PtZrHf2Se7Te in Pm, No. 6; r2SCAN+D3(BJ); Zr–neighbour distance averaged over the 6 closest atoms 2.709 Å; Pt–neighbour distance averaged over the 6 closest atoms 2.557 Å
ZrHf2S6 in Cm, No. 8; DFT-r2SCAN; Zr–neighbour distance averaged over the 6 closest atoms 2.563 Å; Hf–neighbour distance averaged over the 6 closest atoms 2.540 Å
SnZrMg4O8 in P2/m, No. 10; DFT-r2SCAN; Zr–neighbour distance averaged over the 6 closest atoms 2.096 Å; Sn–neighbour distance averaged over the 6 closest atoms 2.070 Å